DFT results

Q: What does r2SCAN give for Ba2Fe6O11 in Pnnm?
A: The D_calc is 4.94 g/cm3, the E_hull (compound itself excluded from the hull) is 16 meV per atom and the atomisation energy per atom is 5.37 eV atom⁻¹.

Q: What does PBEsol give for the (131) surface of ThFe2SiC in Cmcm (no spin)?
A: The electron work function is 3.78 eV.

Q: What does HSE06 give for ZnAlAsSe in R3m?
A: The calculated electronic band gap is 2.47 eV.

Q: What does r2SCAN give for Sm2Ta2O7Cl2 in C2/m (remark: 4f levels left out)?
A: The calculated electronic band gap is 3.72 eV.

Task: estimate the the study of doping limits (r2SCAN, against HSE06's band edges) result for Sn3GeO8 in Immm.
Answer: n-type doping limit (E_CBM − EF) -2.13 eV and p-type Fermi-level pinning energy above the valence-band maximum 0.79 eV

Task: estimate the RPBE result for a (01-12)-oriented surface of Sr3MnTi2O9 in P-3m1.
Answer: RPBE molecular adsorption energy of N2 -0.12 eV

Q: What does r2SCAN+rVV10 give for Mo3I8 in P21/c?
A: The E_form is -0.38 eV atom⁻¹.

Q: What does RPA, on RPBE's structures give for a (10-14)-oriented surface of HfZrCN in R3m (sites: 1)?
A: The hydrogen adsorption energy in the random phase approximation is 0.30 eV.

Q: What does r2SCAN give for LiPd3Si2 in P21/m?
A: The D_calc is 7.80 g/cm3, the E_hull (compound itself excluded from the hull) is 41 meV per atom, the atomisation energy per atom is 4.47 eV atom⁻¹ and the DOS at EF is 0.29 per eV per atom.

Task: estimate the r2SCAN+rVV10 result for ZnAlSbTe in Pmm2.
Answer: atomic volume 28.8 Å³/atom

Task: estimate the HSE06 result for Ca3Sn2O7 in Cmc21.
Answer: calculated smallest direct gap 4.56 eV

Q: What does r2SCAN give for a (021)-oriented surface of koutekite (Cu5As2)?
A: The E_surf is 0.71 J/m2.

Q: What does r2SCAN give for a (10-10)-oriented surface of Zr3N2 in R-3c?
A: The electron work function is 3.29 eV.

Task: estimate the r2SCAN result for a (101)-oriented surface of T′-La2CuO4.
Answer: E_surf 0.95 J/m2

Q: What does r2SCAN give for ε-Ag2V4O11 in C2/m?
A: The D_calc is 4.86 g/cm3, the E_hull (compound itself excluded from the hull) is 4 meV per atom and the atomisation energy per atom is 5.37 eV atom⁻¹.

Q: What does r2SCAN give for Ag2PdF5 in C2/c?
A: The incompressibility is 60 GPa.